{"compound": "ordered Sc0.5In0.25Al0.25N", "space_group": "Pm", "system": "+0.5% equibiaxial strain in (010)", "method": "PET-OMAD-S (machine-learned potential)", "volume [Å³/atom]": 13.5}
{"compound": "ordered Hg0.5Cd0.5Se", "space_group": "Cm", "system": "under 4 GPa pressure", "method": "PBEsol", "lowest optical phonon at the zone centre (negative if imaginary) [cm⁻¹]": 10.83}
{"compound": "Ti5WGa2", "space_group": "I4/mmm", "method": "HSE06", "remark": "without LO-TO splitting", "highest zone-center phonon frequency [cm-1]": 285}
{"compound": "ordered Hg0.5Cd0.5S", "space_group": "Cm", "system": "in the unit cell of HgZnS2", "method": "PET-OMat-S (machine-learned potential)", "remark": "without LO-TO splitting", "highest zone-center phonon frequency [cm-1]": 340}
{"compound": "AgCuIn2Se4", "space_group": "I-4", "method": "HSE06", "volume [Å³/atom]": 26.5}
{"compound": "Nb10PbSi", "space_group": "C2/m", "method": "SevenNet-0 (machine-learned potential)", "lowest optical phonon at the zone centre (negative if imaginary) [cm⁻¹]": -34.29}
{"compound": "zinc selenogallate", "space_group": "P-42m", "method": "r2SCAN", "density [g/cm³]": 5.147, "mean distance to the nearest neighbour [Å]": 2.433, "lattice constant a [Å]": 5.463, "lattice constant c [Å]": 5.629, "mean distance from the Ga site to its 4 nearest neighbours [Å]": 2.429, "measured": "ZnGa2Se4 (tetragonal): density = 5.215 g/cm³ (calculated from measured lattice constants)"}
{"compound": "Co4PtNi", "space_group": "P6/mmm", "method": "HSE06", "density of states within about 0.2 eV of the Fermi level [states/eV per atom]": 0.376, "spin polarisation near the Fermi level [%]": -43.34, "largest spin moment on one atom [μB]": 2.225}
{"compound": "TiZrCrRu", "space_group": "P4mm", "method": "LAK", "density of states within about 0.2 eV of the Fermi level [states/eV per atom]": 0.735, "mean Fermi velocity [10⁵ m/s]": 3.132, "spin polarisation near the Fermi level [%]": -73.57, "largest spin moment on one atom [μB]": 2.453}
{"compound": "SO2", "space_group": "P21", "system": "at 6 GPa", "method": "vdW-DF-C09", "lowest optical phonon at the zone centre (negative if imaginary) [cm⁻¹]": 104.8}
{"compound": "ordered Zn1.5Cd0.5OS", "space_group": "C2", "system": "+2% equibiaxial strain in (001)", "method": "r2SCAN", "lattice constant a [Å]": 11.36, "lattice constant b [Å]": 5.152, "lattice constant c [Å]": 5.008, "density [g/cm³]": 5.068, "mean distance to the nearest neighbour [Å]": 2.110, "shortest distance from Cd to its first shell of neighbours [Å]": 2.225}
{"compound": "LuAgSeTe", "space_group": "R-3m", "method": "rMS-RPBEl", "formation energy [eV/atom]": -0.96}
{"compound": "Ir2CdAl", "space_group": "P4/mmm", "method": "HSE03", "bulk modulus [GPa]": 203}
{"compound": "ZnSb2Se", "space_group": "R3m", "system": "in the unit cell of ZnSb2Te", "method": "rVV10", "remark": "without LO-TO splitting", "highest zone-center phonon frequency [cm-1]": 183}
{"compound": "In3Te2", "space_group": "C2/m", "method": "PBEsol", "density of states within about 0.4 eV of the Fermi level [states/eV per atom]": 0.345}
{"compound": "Mg2ZnC3N6", "space_group": "C2/m", "system": "under 16 GPa pressure", "method": "r2SCAN", "remark": "without LO-TO splitting", "highest zone-center phonon frequency [cm-1]": 2212}
{"compound": "Mo6RuAl", "space_group": "Pm-3", "method": "HSE06", "volume [Å³/atom]": 15.0}
{"compound": "ordered BaZn0.25Cd0.75Sn", "space_group": "Imm2", "method": "PBEsol", "transverse speed of sound in a polycrystal [km/s]": 1.993, "elastic Debye temperature [K]": 206.4}
{"compound": "Y4CSeS2", "space_group": "P2/m", "method": "r2SCAN", "formation energy [eV/atom]": -1.89}
{"compound": "AgCuZnSiSe4", "space_group": "I-4", "system": "-0.5% biaxial strain in the (100) plane", "method": "PET-MAD-S 1.6 (machine-learned potential)", "energy relative to the unstrained cell [meV/atom]": 0.264, "mean in-plane stress, positive in tension [GPa]": -0.353}
{"compound": "VCoSi", "space_group": "F-43m", "method": "B3PW91", "theoretical band gap [eV]": 1.85}
{"compound": "AlInTe2", "space_group": "I222", "method": "MS0", "formation energy [eV/atom]": -0.19}
{"compound": "Ni3AuSn2", "space_group": "P6/mmm", "system": "in the unit cell of Ni3InSn2", "method": "HISS", "density of states within about 0.2 eV of the Fermi level [states/eV per atom]": 0.352, "spin polarisation near the Fermi level [%]": -2.52, "largest spin moment on one atom [μB]": 0.074}
{"compound": "indium gallium zinc oxide", "space_group": "R3m", "system": "uniaxial strain ε = +0.75% along [1-100]", "method": "r2SCAN", "volume [Å³/atom]": 11.7}